r²SCAN gives the (10-10) surface of Sc4Rh2AuCu (space group R-3m) (5.3 Å film) a work function of 3.39 eV.

PBEsol predicts that a (112̄0)-oriented trigonal NiSiP₂ surface (space group P3m1, no. 156) (6.9 Å thick film) has a work function of 5.04 eV.

PBEsol gives the (100) surface of Rh2PdSn (space group I4/mmm) (6.1 Å film) a work function of 4.84 eV.

r²SCAN gives the (110) surface of tetragonal Hf₃Au₅ intermetallic (space group P4/mmm, no. 123) (7.4 Å thick film) a work function of 4.42 eV.